DFT results

When MgYSn2 (P4/mmm) is calculated with r2SCAN-L, the formation energy is -0.46 eV/atom.
When TaBSe (R-3m) is calculated with r2SCAN (remark: doubtful: it includes the strain energy of another functional's geometry), the formation energy is -0.85 eV/atom.
When AgBC4PN3 (R3m) is calculated with PET-OMAD-S (machine-learned potential), the formation energy is 0.51 eV/atom.
When MgHg2ZnS4 (I-42m) is calculated with vdW-DF3-opt1 (remark: doubtful: it includes the strain energy of another functional's geometry), the formation energy is -0.71 eV/atom.
When KNaCdO2 (C2/m) is calculated with r2SCAN, the formation energy is -1.30 eV/atom.
When Pb2CdSSe2 (Imm2) is calculated with r2SCAN+SOC (remark: doubtful: it includes the strain energy of another functional's geometry), the formation energy is -0.58 eV/atom.
When WMoGe2Si2 (Cm) is calculated with optB88-vdW (remark: doubtful: it includes the strain energy of another functional's geometry), the formation energy is -0.08 eV/atom.
When ScTa2Zn6 (P6/mmm) is calculated with HSE06 (remark: doubtful: it includes the strain energy of another functional's geometry), the formation energy is -0.08 eV/atom.